First-principles data

r2SCAN run on Hf3Ca2S8 (No. 12), temp. 600 K finished: frequency below which heat is carried in 100 nm grains (50%) = 42 cm-1, frequency below which heat is carried in 100 nm grains (90%) = 117 cm-1
r²SCAN+rVV10 run on Mg2Al2Te2Se3 (P-3m1), at 300 K finished: frequency below which heat is carried in 100 nm grains (50%) = 65 cm-1, frequency below which heat is carried in 100 nm grains (90%) = 107 cm-1
r2SCAN run on calcium scandate (CaSc2O4) (No. 62), temp. 600 K finished: frequency below which heat is carried in 100 nm grains (50%) = 119 cm-1, frequency below which heat is carried in 100 nm grains (90%) = 320 cm-1
r²SCAN+U run on CrCuSbO6 (No. 102), temp. 300 K finished: frequency below which heat is carried in 100 nm grains (50%) = 117 cm-1, frequency below which heat is carried in 100 nm grains (90%) = 265 cm-1
r2SCAN run on PbBiO5P (No. 2), temp. 300 K finished: frequency below which heat is carried in 100 nm grains (50%) = 37 cm-1, frequency below which heat is carried in 100 nm grains (90%) = 367 cm-1
r²SCAN+rVV10 run on BiAgCa (No. 186), temp. 300 K finished: frequency below which heat is carried in 100 nm grains (50%) = 41 cm-1, frequency below which heat is carried in 100 nm grains (90%) = 153 cm-1
r2SCAN run on BiMg2O6P (No. 62), temp. 300 K finished: frequency below which heat is carried in 100 nm grains (50%) = 97 cm-1, frequency below which heat is carried in 100 nm grains (90%) = 326 cm-1
r²SCAN+rVV10 run on Au2O7Se2 (No. 32), temp. 300 K finished: frequency below which heat is carried in 100 nm grains (50%) = 43 cm-1, frequency below which heat is carried in 100 nm grains (90%) = 160 cm-1
r2SCAN run on Ca2ScSbO6 (P21/c), at 300 K finished: frequency below which heat is carried in 100 nm grains (50%) = 95 cm-1, frequency below which heat is carried in 100 nm grains (90%) = 267 cm-1
r2SCAN run on Cr2ZnSe2S2 (No. 216), temp. 300 K finished: frequency below which heat is carried in 100 nm grains (50%) = 65 cm-1, frequency below which heat is carried in 100 nm grains (90%) = 136 cm-1
r²SCAN+U+rVV10 run on V3As2O9 (No. 100), temp. 300 K finished: frequency below which heat is carried in 100 nm grains (50%) = 72 cm-1, frequency below which heat is carried in 100 nm grains (90%) = 288 cm-1
r²SCAN+U run on RuNiLaSrO6 (No. 7), temp. 300 K finished: frequency below which heat is carried in 100 nm grains (50%) = 63 cm-1, frequency below which heat is carried in 100 nm grains (90%) = 211 cm-1
r2SCAN run on RhSbS (No. 198), temp. 300 K finished: frequency below which heat is carried in 100 nm grains (50%) = 85 cm-1, frequency below which heat is carried in 100 nm grains (90%) = 134 cm-1
r2SCAN run on CaMgB14 (Imma), at 300 K finished: frequency below which heat is carried in 100 nm grains (50%) = 218 cm-1, frequency below which heat is carried in 100 nm grains (90%) = 443 cm-1
r2SCAN run on GaMgN (No. 129), temp. 600 K finished: frequency below which heat is carried in 100 nm grains (50%) = 115 cm-1, frequency below which heat is carried in 100 nm grains (90%) = 351 cm-1
r²SCAN+rVV10 run on Y2BaTe4 (No. 63), temp. 300 K finished: frequency below which heat is carried in 100 nm grains (50%) = 51 cm-1, frequency below which heat is carried in 100 nm grains (90%) = 124 cm-1